When a C atom (in C11H10Co2O5; bonded to O and Co) of the adsorbed product of the step CCTBA → CO* + C11H10Co2O5* (CCTBA dissociates at its Co-C bond) on bare Cu(111) (coverage 1.14 per nm²) is calculated with r2SCAN+rVV10 (remark: the product may have lower forms), the d(C–O) is 1.14 Å, the d(C–Co) is 1.76 Å and the z coordinate relative to the highest non-hydrogen atom of the slab without adsorbate is 3.4 Å.
When C on O's site next to Y on Zr's site in monoclinic ZrO2 in P21/c (charge -1, at a 4-fold site of O, C1 symmetry) is calculated with PBEsol at r2SCAN's lattice, the length of the defect's C-O bond is 1.517 Å.
When a C atom (bonded to O and Mo; one of 3 alike) of intact adsorbed Mo(CO)6 on clean (111) surface of palladium (coverage 0.95 per nm²) is calculated with r2SCAN+rVV10 (remark: at best metastable, as a reacted form is lower), the d(C–O) is 1.14 Å, the d(C–Mo) is 2.00 Å and the z coordinate relative to the highest non-hydrogen atom of the slab without adsorbate is 3.7 Å.
We ran r2SCAN+rVV10 on a C atom (bonded to O and 2 C; one of 2 alike) of intact adsorbed acetylacetone (enol) on anatase TiO2(101) fluorinated to 5.2 terminal and 5.2 bridging F per nm² (coverage 0.86 per nm²) (remark: a bond of the surface opens) and found that its d(C–O) is 1.26 Å, its length of the shortest carbon–carbon bond is 1.42 Å, its maximum bond distance r_max(C–C) is 1.49 Å and its z coordinate relative to the highest non-hydrogen atom of the slab without adsorbate is 1.3 Å.
We ran r2SCAN+rVV10 on a C atom (in C5HF6O2; bonded to O and 2 C; one of 2 alike) of reacted hexafluoroacetylacetone (enol) (split into C5HF6O2 (on In) and H (on O)) on hydroxylated cubic bixbyite In2O3(111) (3.4 bridging OH/nm²) (coverage 0.56 per nm²) (remark: other products may be lower) and found that its d(C–O) is 1.26 Å, its length of the shortest carbon–carbon bond is 1.39 Å, its maximum bond distance r_max(C–C) is 1.54 Å and its z coordinate relative to the highest non-hydrogen atom of the slab without adsorbate is 1.3 Å.
We ran RPBE at r2SCAN's lattice on the C_O defect in o-HfO2 in Pca21 (charge +1, at a 4-fold site of O, C1 symmetry) and found that its length of the defect's C-O bond is 1.463 Å.
When a C atom (in C12H9Co2O6; bonded to O and Co, and to Ru of the surface) of reacted dicobalt hexacarbonyl tert-butylacetylene (split into C12H9Co2O6 (on O and Ru) and H (on Ru)) on Ru(0001) slab with an ordered (2×2) overlayer of O adatoms in threefold hcp positions (¼ monolayer) (coverage 0.57 per nm²) is calculated with r2SCAN+rVV10 (remark: other products may be lower), the d(C–O) is 1.18 Å, the d(C–Co) is 1.84 Å, the adsorbate–substrate bond distance d(C–Ru) is 2.04 Å and the z coordinate relative to the highest non-hydrogen atom of the slab without adsorbate is 0.8 Å.
When a C atom (in a molecule with no bond to the surface; bonded to O and Ru; one of 3 alike) of intact adsorbed tricarbonyl(2,3-dimethylbutadiene)ruthenium on hydroxylated α-Al2O3(0001), with 15.3 bridging OH per nm² (coverage 0.73 per nm²) is calculated with r2SCAN+rVV10, the d(C–O) is 1.15 Å, the d(C–Ru) is 1.91 Å and the z coordinate relative to the highest non-hydrogen atom of the slab without adsorbate is 6.0 Å.
When a C atom (bonded to O and 2 C) of intact adsorbed acetylacetone (enol) on bare h-La2O3(0001) (coverage 0.83 per nm²) is calculated with r2SCAN+rVV10 (remark: at best metastable, as a reacted form is lower), the d(C–O) is 1.31 Å, the length of the shortest carbon–carbon bond is 1.37 Å, the maximum bond distance r_max(C–C) is 1.51 Å and the z coordinate relative to the highest non-hydrogen atom of the slab without adsorbate is 2.1 Å.
We ran r2SCAN+rVV10 on a C atom (bonded to O and Cr; one of 3 alike) of intact adsorbed Cr(CO)6 on bare Mo(110) (coverage 0.89 per nm²) and found that its d(C–O) is 1.14 Å, its d(C–Cr) is 1.89 Å and its z coordinate relative to the highest non-hydrogen atom of the slab without adsorbate is 3.5 Å.